Computed values

r2SCAN with semicore states run on amorphous indium gallium zinc oxide with an atomic ratio of In:Ga:Zn = 2:1:2, O atom (bonded to 1 Ga and 2 Zn at 1.82 to 2.00 Å), pristine, quenched model 5 (remark: such values missed their lab check; a learned potential made the glass) finished: quadrupole coupling C_Q of ¹⁷O = -2.15 MHz
r2SCAN run on amorphous indium gallium zinc oxide with an atomic ratio of In:Ga:Zn = 1:4:1, O atom (bonded to 1 In, 2 Ga and 1 Zn; 3.61 Å from the defect) at an O vacancy (charge 0; the missing O was bonded to 2 Ga and 1 Zn; nearest metals Ga at 1.5 Å, Ga at 1.6 Å, Zn at 2.7 Å, Ga at 3.0 Å and Ga at 3.5 Å) (remark: such values missed their lab check; a learned potential made the glass) finished: quadrupole coupling C_Q of ¹⁷O = 4.76 MHz, field-gradient asymmetry η = 0.82
HSE06 on r2SCAN geometries run on amorphous indium-zinc oxide (2:1 In:Zn), O atom (bonded to 4 In; 3.44 Å from the defect) at an O vacancy holding one H (charge -1; as H on metal; the missing O was bonded to 3 In; nearest metals In at 1.9 Å, In at 2.0 Å, In at 2.7 Å, Zn at 3.0 Å and Zn at 3.1 Å) (remark: such values missed their lab check; a learned potential made the glass; it may ionize in a larger cell; metals trap two of the electrons, and in HSE06 such forms are almost never as stable as charge +1) finished: quadrupole coupling C_Q of ¹⁷O = -1.69 MHz
LAK on r2SCAN geometries run on amorphous indium-zinc oxide (1:3 In:Zn), O atom (bonded to 1 In and 4 Zn at 2.02 to 2.19 Å), pristine, quenched model 5 (remark: such values missed their lab check; a learned potential made the glass) finished: quadrupole coupling C_Q of ¹⁷O = -2.92 MHz
LAK on r2SCAN geometries run on amorphous gallium-zinc oxide (1:2 Ga:Zn), O atom (bonded to 1 Ga and 3 Zn at 1.90 to 2.30 Å) (the higher in coupling of 2 such), pristine, quenched model 5 (remark: such values missed their lab check; a learned potential made the glass) finished: quadrupole coupling C_Q of ¹⁷O = 4.66 MHz
HSE06 on r2SCAN geometries run on amorphous indium gallium zinc oxide with an atomic ratio of In:Ga:Zn = 2:3:1, O atom (bonded to 2 Ga and 1 Zn; 3.40 Å from the defect) at an O vacancy (charge 0; the missing O was bonded to 3 In and 1 Ga; nearest metals In at 1.7 Å, In at 2.3 Å, Ga at 2.5 Å, Ga at 2.8 Å and In at 2.8 Å) (remark: such values missed their lab check; a learned potential made the glass) finished: quadrupole coupling C_Q of ¹⁷O = 5.63 MHz
HSE06 on r2SCAN geometries run on amorphous indium-gallium oxide (2:1 In:Ga), O atom (bonded to 4 In; 2.29 Å from the defect) at an O vacancy (charge +2; the missing O was bonded to 2 In and 1 Ga; nearest metals Ga at 2.0 Å, In at 2.0 Å, In at 2.5 Å, In at 3.4 Å and In at 3.4 Å) (remark: such values missed their lab check; a learned potential made the glass) finished: quadrupole coupling C_Q of ¹⁷O = -1.80 MHz
r2SCAN with semicore states run on amorphous gallium-zinc oxide (1:5 Ga:Zn), O atom (bonded to 1 Ga and 3 Zn at 1.89 to 2.25 Å), pristine, quenched model 3 (remark: such values missed their lab check; a learned potential made the glass; the sign means little, as η is near 1) finished: quadrupole coupling C_Q of ¹⁷O = -2.81 MHz